We ran r²SCAN on the bcc Mo Σ13 (431)[-111] symmetric tilt grain boundary containing Nb (solute replacing Mo at 2.3 Å from the GB plane, coverage of 1 atom per 1.01 nm²) (remark: this method missed its lab check) and found that its energy change on moving the solute from a substitutional site in bulk Mo to the segregation site is 0.13 eV.